HfGe2O6 (space group P42/mnm); G0W0 from r2SCAN (with r2SCAN's spin-orbit coupling added); calculated minimum direct band gap (G0W0+SOC) 5.03 eV; lowest direct bandgap relative to the fundamental bandgap (one-shot GW with spin-orbit interaction) 0.00 eV